Simulation summary

[r2SCAN meta-GGA] Rb6ClBr5 (space group C2/m, no. 12), +1% biaxial strain in (100), no Poisson relaxation (remark: doubtful): hole eff. mass (directional harmonic avg.) = 1.257 m_0
[DFT (PBEsol)] ordered Ba3Si0.5Ge0.5O5 (space group I-42m, no. 121), +1% biaxial strain in (110), no Poisson relaxation (remark: doubtful): hole eff. mass (directional harmonic avg.) = 1.145 m_0